With PET-OMat-S (machine-learned potential), we obtain for Fe2Ni (P-3m1) a mean atomic volume of 11.4 Å3/atom.